{"compound": "a-SiO2 surface, F surface density 4.1 nm⁻²", "system": "ligand transfer F* + GeCl4 → Cl* + GeFCl3, which hands Cl to a top Si atom (originally bonded to 3 O and 1 F), 1.45 nm² slab cell", "method": "RPBE//r2SCAN+rVV10", "remark": "not checked against measurements; one patch of a glass that a learned potential made; the surface is metastable, as it has a lower form", "adsorption energy before reaction (negative if bound) [eV]": 0.41, "reaction energy (from the separated reactants to the separated products) [eV]": 0.61, "reaction energy (from the separated reactants to the adsorbed products, before desorption) [eV]": 1.97, "desorption energy of the gaseous product [eV]": -1.36}